Calculated properties

- Ta2AgPd3 (Pm): SevenNet-0 (machine-learned potential) (remark: doubtful: the cell and its end members may not have kept one structure) mixing energy relative to TaPd2 and TaAg2 in the Cmcm structure 1.229 meV/atom